AlIn2NAs2 in No. 156, in the In2AlNSb2 lattice by hybrid DFT (HSE06) → computed VBM–CBM gap 0.00 eV
MgAs3P in Pc by DFT (r2SCAN) → computed VBM–CBM gap 0.38 eV